First-principles data

Crystal & Space group & Case & Theory & Remark & Quadrupole coupling eQVzz/h of ¹⁷O [MHz] \\
\hline
monoclinic HfO2 & P2_1/c & Si_Hf-Ti_Hf, charge -1, spin 1/2, about C1 symmetry, nucleus: O with 1 Ti at 2.07 Å and 3 Hf at 2.17 to 2.26 Å, 2.07 Å from the atom with the most spin & PBEsol on HSE06 geometries & the sign means little, as η is near 1 & 0.72 \\